At the r2SCAN+rVV10 level, the calcium yttrium nitride Ca2YN2 (#166) shows a smallest principal plasma frequency ħω_p of 0.42 eV, a second-largest principal plasma energy ħω_p as a fraction of the largest of 1, a solar absorptance α_s (flat surface) of 72 %, a luminous transmittance in daylight (10 nm film) of 65 %, a LSPR quality factor −ε′/ε″ (λ = 1064 nm) of 0.00 and a spectral reflectance at 1064 nm of 22 %.
At the B3LYP level, NaScTi7O16 (Pmm2) shows a static dielectric constant κ of 28.1.
According to DFT-r2SCAN, SrCaAl2Nb2O10 (#7) has a heat of formation of -3.21 eV/atom.
At the Boltzmann equation in r2SCAN+U level, cupric oxide (#84) (temperature: 300, grain: 50) (remark: without scattering by spins) shows an average lattice thermal conductivity at 300 K from the Boltzmann transport equation with r2SCAN+U of 24.47 W/(m·K), a minimum over directions of the lattice thermal conductivity κ_l at 300 K from Boltzmann transport using r2SCAN with a Hubbard U correction of 23.38 W/(m·K), a ratio of κ_ph along the most conductive direction to that along the least conductive (300 K, Boltzmann equation, r²SCAN+U) of 1.07 and an average lattice thermal conductivity at 300 K for a grain size of 50 nm (r2SCAN+U) of 10.0 W/(m·K). When CuO (C2/c) is measured, the thermal conductivity is 13.5 W/(m K) (298 K).
At the DFT-r2SCAN level, Rh7As5Se11 (#146) shows a calculated E_g^dir of 1.08 eV.
At the Boltzmann equation in the hybrid HSE06, with S's mass set to 79 level, Be2SeS (#115) (temperature: 300, grain: 20, mass of: S, mass: 79.0) shows an average lattice thermal conductivity at 300 K from the Boltzmann transport equation (HSE06, mass of one element changed) of 117.54 W/(m·K), a κ_L along the highest-κ_L direction with one element's mass modified (BTE, HSE06, 300 K) of 119.69 W/(m·K), a phonon thermal conductivity κ_ph in the lowest-κ direction at 300 K, from the Boltzmann equation with the HSE06 hybrid functional and a modified mass for one element of 113.25 W/(m·K), a κ_ph along the most conductive direction divided by κ_ph along the least conductive at 300 K (Peierls–Boltzmann equation, HSE06, one element's mass artificially changed) of 1.06, an isotopically pure κ_lat at 300 K (orientational average, phonon BTE, HSE06, mass substitution on one element) of 228.35 W/(m·K) and a HSE06-BTE average phonon linewidth normalized by frequency at 300 K with mass substitution on one element of 0.19 %.
According to an optimally tuned hybrid, Ca2Al2O5 (Ima2) has a calculated VBM–CBM gap of 6.66 eV.
According to Boltzmann equation in r2SCAN, LuGaO3 (P63cm) (temperature: 300) has an isotropic average of the lattice thermal conductivity at 300 K at the r2SCAN level of 15.2 W/(m·K), a worst-direction phonon thermal conductivity k_ph at 300 K (Boltzmann transport, r2SCAN) of 14.41 W/(m·K), a max-to-min anisotropy ratio of the phonon thermal conductivity at 300 K from r²SCAN BTE calculations of 1.17, a mean phonon Γ/ω at 300 K (r2SCAN BTE) of 1.84 % and a relative coherence contribution to the lattice thermal conductivity at 300 K (BTE, r2SCAN) of 4.00 %.